DFT results

Compound & Functional & Remark & Result \\
\hline
C$_2$H$_5$* + O* → CH$_3$CH* + OH* on Ru(10$\bar{1}$1) & harmonic transition-state theory on optB88-vdW//rev-vdW-DF2 & the same calculation in rev-vdW-DF2 missed its lab check on barriers & base-10 logarithm of the per-site forward rate constant in s⁻¹ at 200 °C and unit coverages 1.2; base-10 logarithm of the per-site forward rate constant in s⁻¹ at 300 °C and unit coverages 3.3; base-10 logarithm of the per-site forward rate constant in s⁻¹ at 400 °C and unit coverages 4.8; base-10 logarithm of the per-site reverse rate constant in s⁻¹ at 300 °C and unit coverages 3.7 \\
dissociation of adsorbed RhCl(PF3) into adsorbed Rh(PF3) and Cl on Rh(111) & harmonic transition-state theory on RPBE//rev-vdW-DF2 & - & log10(k$_f$/s⁻¹) at 200 °C 8.3; log10(k$_f$/s⁻¹) at 300 °C 9.1; log10(k$_f$/s⁻¹) at 400 °C 9.6; base-10 logarithm of the per-site reverse rate constant in s⁻¹ at 300 °C and unit coverages 10.2 \\
dissociation of adsorbed OH into adsorbed H and O on Ir(211) & harmonic transition-state theory on rev-vdW-DF2 & this method missed its lab check on barriers & log10(k$_f$/s⁻¹) at 200 °C 4.5; log10(k$_f$/s⁻¹) at 300 °C 5.9; log10(k$_f$/s⁻¹) at 400 °C 7.0; base-10 logarithm of the per-site reverse rate constant in s⁻¹ at 300 °C and unit coverages 2.6 \\
bond scission of adsorbed CH$_4$ that gives CH$_3$* and H* on molybdenum (321) & harmonic transition-state theory on optB88-vdW//rev-vdW-DF2 & the same calculation in rev-vdW-DF2 missed its lab check on barriers & log10(k$_f$/s⁻¹) at 200 °C 6.5; log10(k$_f$/s⁻¹) at 300 °C 7.3; log10(k$_f$/s⁻¹) at 400 °C 8.0; base-10 logarithm of the per-site reverse rate constant in s⁻¹ at 300 °C and unit coverages 0.0; log10 of the reactive sticking probability at 300 °C -4.6 \\